Simulation summary

Crystal & Space group & Theory & B$_0$ [GPa] \\
\hline
NbTaN$_2$ & P-6m2 & MACE-MPA-0 (machine-learned potential) & 404 \\